Simulation summary

V3NbN4 [Pm-3m] by PBE => electronic density of states near the Fermi level (within about 0.2 eV) 0.864 states/eV per atom